formula & symmetry & case & functional & remark & result \\
\hline
La/W co-substituted anatase TiO$_2$ with 2 La and 1 W on the Ti sublattice per 8 f.u. & - & lowest arrangement found, stress-free, space group P1, the ideal anatase cell's axes a ≤ b, single domain at 0 K and fixed strain & r²SCAN+rVV10 with PBEsol's Born charges and ε∞ & this method missed its lab check; the anatase cell is probably only metastable; the anatase cell is partly reconstructed & mean zero-frequency dielectric permittivity ε(0) 28.0; static dielectric constant along a 41.7; static relative permittivity along the b axis 26.1; c-axis static dielectric constant 16.3 \\
the gas-phase reaction [InH2Cl]2 → 2 InH2Cl & - & - & ωB97M(2)//PBE0-D3(BJ) & not checked against measurements & 298 K dissociation enthalpy 133.5 kJ mol⁻¹ \\
otherwise H-terminated Si(110) & - & reaction SiH2Cl2(g) → SiHCl2* + H* (dissociative adsorption) at two bonded surface atoms (bare Ge and bare Ge), 1.25 nm² cell & transition-state theory on rev-vdW-DF2//r²SCAN+rVV10 & r2SCAN+rVV10 missed its lab check on barriers & log₁₀ of the rate of crossing the barrier from the gas, per free site, in s⁻¹, at p = 1 Torr and T = 400 °C -2.2; log₁₀ of the rate of crossing the barrier from the gas, per free site, in s⁻¹, at p = 1 Torr and T = 600 °C -1.4; log₁₀ of the rate of crossing the barrier from the gas, per free site, in s⁻¹, at p = 1 Torr and T = 800 °C -0.9; log₁₀ of the rate of crossing the barrier from the gas, per free site, in s⁻¹, at p = 1 Torr and T = 1000 °C -0.5; log10 k$_{ads}$→TS (k in s⁻¹) at 400 °C 6.1; log10 k$_{ads}$→TS (k in s⁻¹) at 600 °C 7.3 \\
HZO & Pc, #7 & La substitutional on Zr, polar orthorhombic phase, Hf and Zr in alternate (001) planes, charge +1, spin 1, about C1 symmetry, nucleus: O with 1 O at 2.08 Å, 1 Hf at 2.09 Å, 1 Zr at 2.13 Å and 1 La at 2.31 Å, 5.24 Å from the atom with the most spin & PBEsol on HSE06 geometries & a lower, rearranged state exists; the defect's images may have set the spin's place & Fermi contact hyperfine coupling a$_{iso}$ of ¹⁷O -18.9 MHz; anisotropic part b of the ¹⁷O hyperfine interaction (A∥ = a$_{iso}$ + 2b) -35.1 MHz; ¹⁷O NQCC -6.74 MHz; Voronoi atomic spin population ρ 0.442 electrons \\